DFT results

With RPBE//rev-vdW-DF2, we obtain for CCHCHCHCC(a) → CCCHCHCC(a) + H(a) on the Mo(111) facet (remark: not checked against measurements) an energy of reaction with all species adsorbed separately of -0.39 eV.

Calculations on the conversion of adsorbed Ti(N(CH3)2)2Cl2 and AlI3 species into adsorbed Ti(N(CH3)2)2Cl and AlClI3 species on Al3Ti(110) with Al termination with RPBE//rev-vdW-DF2 (remark: this method puts whole depositions too far uphill; a bond is so stretched that an adsorbate may be little more than its pieces) yield an energy of reaction with all species adsorbed separately of 0.63 eV.

Calculations on the reaction CH3CCHC(CH3)O* → CH3CCHCCH3* + O* on Al-terminated θ-CuAl2(001) with RPBE//rev-vdW-DF2 (remark: not checked against measurements) yield an energy of reaction with all species adsorbed separately of -1.22 eV.

With optB88-vdW//rev-vdW-DF2, we obtain for the reaction SiI2CH3* → SiICH3* + I* on Si-terminated hexagonal MoSi2(10-11) (remark: not checked against measurements; the surface itself rearranges) an energy of reaction with all species adsorbed separately of -0.80 eV.

With rev-vdW-DF2//r2SCAN+rVV10, we obtain for the reaction [C4H9O3P]H* + MoCl5 → [C4H9O3P]MoCl4* + HCl at a full inhibitor layer of butylphosphonic acid (bound by BuPO3H2 + OH* → PC4H10O3* + H2O; 1.4 per nm²), less one molecule per cell, on amorphous WO3 slab with a surface OH density of 4.1 per nm², modeling the native oxide on tungsten (1.46 nm² cell) (remark: not checked against measurements; one patch of a glass that a learned potential made) an overall energy change of reaction from isolated reactants to isolated products of -0.03 eV.

With r2SCAN+rVV10, we obtain for the etch step (*N)2(*NH)SiF + ClF3(g) → (*N)2SiF2 + *NH(ClF2) (ClF3 breaking the Si-N back bond (to *NH)) on NH2/NH-terminated β-Si3N4(0001) (6.0 and 6.0 nm⁻², respectively) (1.50 nm² cell) (remark: not checked against measurements) a reaction energy referenced to the separated reactants of 1.40 eV.

Calculations on the reaction HfI4 → HfI4* (between the inhibitors) at a full inhibitor layer of bis(dimethylamino)dimethylsilane (bound by SiMe2(NMe2)2 → SiC6H17N2* + ½ H2; 1.9 per nm²) on bare Ru(0001) (1.57 nm² cell) with rev-vdW-DF2//r2SCAN+rVV10 (remark: not checked against measurements; the inhibitors move aside, over an unknown barrier) yield a reaction energy from the separated reactants to the adsorbed products of -2.20 eV.

Calculations on the reaction O-[C6H15Si]* + Hf(NMe2)4 → O-Hf(NMe2)3* + [C6H15Si]NMe2 (Hf(NMe2)4 = tetrakis(dimethylamido)hafnium) at a full inhibitor layer of butyl(dimethylamino)dimethylsilane (bound by SiMe2(nBu)(NMe2) + H* → SiC6H15* + C2H7N; 2.1 per nm²) on amorphous SiO2 with 4.1 OH per nm² (1.45 nm² cell) with ωB97M-V//r2SCAN+rVV10 (remark: not checked against measurements; one patch of a glass that a learned potential made; the separated products may be too high; the slab has a lower form) yield an overall energy change of reaction from isolated reactants to isolated products of 0.37 eV.

With r2SCAN+rVV10//rev-vdW-DF2, we obtain for the reaction Ti(NH)Cl4* → Ti(HCl)NCl3* on N/Ti-terminated TiN(100) (remark: this method puts whole depositions too far uphill) an energy of reaction with all species adsorbed separately of 1.48 eV.

With rev-vdW-DF2, we obtain for POF3(a) → PF2O(a) + F(a) on the Ir(111) facet (remark: not checked against measurements) an energy of reaction with all species adsorbed separately of -0.60 eV.

With optB88-vdW//rev-vdW-DF2, we obtain for the reaction Ru(chd)(CO)3* → Ru(CO)3* + chd* on Ru/Si-terminated CsCl-type RuSi(110) (chd: 1,3-cyclohexadiene) (remark: this method puts whole depositions too far uphill) an energy of reaction with all species adsorbed separately of -1.84 eV.

Calculations on splitting of chemisorbed AlH(CH3)2 into adsorbed Al(CH3)2 and a hydrogen adatom on Al-terminated Al3Ta(110) with rev-vdW-DF2 (remark: this method puts whole depositions too far uphill) yield an energy of reaction with all species adsorbed separately of 0.65 eV.